Calculations on Fe₅ZrNb₄ (space group P4/mmm) (at 6 GPa) with optB88-vdW yield a DOS near EF (about ±0.2 eV) of 0.906 states/eV per atom, a spin polarisation in the vicinity of the Fermi level of 63.38 % and a maximum spin magnetic moment on a single atom of 1.149 μ_B. Calculations on PdNiCo₈ (space group P3m1) with PET-OMat-S (machine-learned potential) (remark: without LO-TO splitting) yield an ω_max(Γ) of 291 cm^-1.